{"formula": "MnCo2", "sg": "Cmcm", "case": "(001) surface, 5.8 Å film", "xc": "r²SCAN", "near-Fermi-level density of states (DOS, window half-width ≈ 0.2 eV) [states/eV per atom]": 0.671, "spin polarisation in the vicinity of the Fermi level [%]": -54.36, "largest local magnetic moment (spin contribution) [μB]": 3.641}
{"formula": "Hf4ZrSSe9", "sg": "P3m1", "case": "neutral H interstitial, 45-atom cell, from the pure elements", "xc": "r²SCAN+D3(BJ)", "formation enthalpy [eV]": 1.23}
{"formula": "Ta2WMoO11", "sg": "#160", "case": "2D slab, 1-layer slab", "xc": "DFT-LDA", "electron band mass [mₑ]": 0.59}
{"formula": "MgGa2Te4 (101) surface", "sg": "#121", "case": "5.4 Å thick layer", "xc": "r²SCAN", "ionization energy [eV]": 5.69}
{"formula": "8H-CdI2", "sg": "P3m1", "case": "Se substituting for I (site 2 of 8), 1 in 24", "xc": "rVV10", "cell spin magnetic moment [μB]": 1, "largest local magnetic moment (spin contribution) [μB]": 0.449}
{"formula": "Cu2HgSnTe4", "sg": "I-42m", "case": "Be substituting for Cu, 1 in 8", "xc": "DFT-LDA", "calculated gap between the highest occupied and lowest unoccupied levels [eV]": 0.000}
{"formula": "In2Ge2O7", "sg": "Fd-3m", "case": "Y substituting for In, 1 in 8", "xc": "HSE", "remark": "doubtful: it includes the strain energy of another functional's geometry", "substitutional energy [eV]": -5.78}
{"formula": "Cs2PdS2 (010) surface", "sg": "#71", "case": "14.7 Å thick layer", "xc": "r²SCAN+SOC", "ionization energy [eV]": 3.78}
{"formula": "TbAu2Si2", "sg": "I4/mmm", "xc": "GGA-PBEsol", "near-Fermi-level density of states (DOS, window half-width ≈ 0.4 eV) [states/eV per atom]": 1.383, "spin polarisation in the vicinity of the Fermi level [%]": -81.16, "largest local magnetic moment (spin contribution) [μB]": 5.797, "observed": "ordered moment 8.7 μB (for Tb)"}
{"formula": "Li6CuB4O10", "sg": "#1", "xc": "GGA-PBEsol", "largest local magnetic moment (spin contribution) [μB]": 0.605}
{"formula": "Fe11Si5", "sg": "Pm-3m", "case": "In substituting for Fe (next to 3 Fe and 5 Si), 9.09% In", "xc": "r²SCAN", "unit-cell parameter a [Å]": 5.761, "average of the 8 shortest interatomic distances from the doping site [Å]": 2.664, "ΔV/V (per-atom volumes) [%]": 12.71}
{"formula": "CaYSe2F", "sg": "#129", "case": "neutral F-site vacancy (V_F), 30-atom cell, μi = μi(pure element)", "xc": "HSE", "remark": "doubtful: it includes the strain energy of another functional's geometry", "formation enthalpy [eV]": 4.69}
{"formula": "Hf4Zr3C7", "sg": "#160", "case": "neutral Hf-site vacancy (V_Hf) (site 2 of 4), 42-atom cell, μi = μi(pure element)", "xc": "PET-MAD-S 1.6 (machine-learned potential)", "formation enthalpy [eV]": 9.38}
{"formula": "Ge3Te4 (001) surface", "sg": "#12", "case": "12.4 Å thick layer", "xc": "PET-OMat-S (machine-learned potential)", "surface formation energy [J/m2]": 0.06}
{"formula": "TiCo (010) surface", "sg": "#62", "case": "12.2 Å thick layer", "xc": "GGA-PBEsol", "calculated bandgap [eV]": 0.00, "observed": "bulk TiCo (Pm-3m): band gap 0 eV (a metal, no gap)"}
{"formula": "hexagonal Ga2S3", "sg": "P61", "case": "Al substituting for Ga (site 2 of 2), 1 in 12", "xc": "r²SCAN", "calculated maximum gap around the Fermi energy [eV]": 2.372, "calculated gap between the highest occupied and lowest unoccupied levels [eV]": 2.372, "observed": "undoped Ga2S3 (Cc): band gap 3.2 eV"}
{"formula": "Ti2InN", "sg": "R-3m", "case": "(11-20) surface, 4.6 Å film", "xc": "HSE", "near-Fermi-level density of states (DOS, window half-width ≈ 0.2 eV) [states/eV per atom]": 0.355}
{"formula": "Ba2AuSb", "sg": "#225", "xc": "HSE", "mean atomic volume [A^3/atom]": 35.4}
{"formula": "2H-MoSe2", "sg": "P63/mmc", "case": "Ir substituting for Mo, 1 in 8", "xc": "r²SCAN+D3(BJ)", "unit-cell parameter a [Å]": 3.311, "lattice parameter c [Å]": 12.94, "average of the 6 shortest interatomic distances from the doping site [Å]": 2.532, "ΔV/V (per-atom volumes) [%]": 0.384}
{"formula": "Sc5BiTe4", "sg": "#71", "case": "neutral Sc-site vacancy (V_Sc) (site 3 of 3), 30-atom cell, μi = μi(pure element)", "xc": "PET-MAD-S 1.6 (machine-learned potential)", "formation enthalpy [eV]": 0.12}
{"formula": "Li2Ni13Au5", "sg": "#1", "case": "near pair", "xc": "HSE", "remark": "doubtful: the run may have ended in a false, metastable or unconverged electronic or spin state", "near-Fermi-level density of states (DOS, window half-width ≈ 0.4 eV) [states/eV per atom]": 0.207, "spin polarisation in the vicinity of the Fermi level [%]": 2.67, "cell spin magnetic moment [μB]": 11.15, "largest local magnetic moment (spin contribution) [μB]": 0.913}
{"formula": "Ag2BrI", "sg": "#186", "xc": "PBE0@PBE", "calculated bandgap [eV]": 2.89}
{"formula": "V2In (100) surface", "sg": "#139", "case": "6.3 Å thick layer", "xc": "GGA-PBEsol", "near-Fermi-level density of states (DOS, window half-width ≈ 0.2 eV) [states/eV per atom]": 1.424}
{"formula": "Mg2VIn3S8", "sg": "#166", "case": "neutral Cu in an interstitial position (Cu_i), 28-atom cell, μi = μi(pure element)", "xc": "r²SCAN", "remark": "doubtful: the reference from which the result counts may be unsound", "formation enthalpy [eV]": -0.01}
{"formula": "KGeCl3", "sg": "P21/m", "case": "Ga substituting for Ge, 1 in 6", "xc": "r²SCAN", "remark": "doubtful", "calculated maximum gap around the Fermi energy [eV]": 1.637}
{"formula": "GaAl2P2Sb (010) surface", "sg": "#8", "case": "8.0 Å thick layer", "xc": "HSE", "ionization energy [eV]": 5.79}
{"formula": "UB2O6", "sg": "#15", "xc": "r²SCAN+D4", "remark": "doubtful: differences from other cells or methods may come from unequal k-meshes, smearings or other settings", "hole effective mass (harmonic mean over directions) [mₑ]": 4.761}
{"formula": "AgInSn3 (001) surface", "sg": "#12", "case": "5.8 Å thick layer", "xc": "HISS", "remark": "doubtful", "near-Fermi-level density of states (DOS, window half-width ≈ 0.2 eV) [states/eV per atom]": 0.284}
{"formula": "Mg3Y3AuCu2", "sg": "#157", "case": "neutral Au-on-Cu antisite (Au_Cu), simulation box of 27 atoms", "xc": "DFT-LDA", "near-Fermi-level density of states (DOS, window half-width ≈ 0.4 eV) [states/eV per atom]": 0.849}
{"formula": "MgAgCl3 (110) surface", "sg": "#11", "case": "13.1 Å thick layer", "xc": "HSE", "ionization energy [eV]": 7.62}
{"formula": "HfTi3P5", "sg": "#8", "xc": "r²SCAN", "mean interatomic distance between titanium and its 6 nearest neighbouring atoms [Å]": 2.503, "mean interatomic distance between hafnium and its 6 nearest neighbouring atoms [Å]": 2.554}
{"formula": "Co3NiSe7S", "sg": "#8", "xc": "PET-OMat-S (machine-learned potential)", "remark": "doubtful: it includes the strain energy of another functional's geometry", "E_form [eV per atom]": -0.29}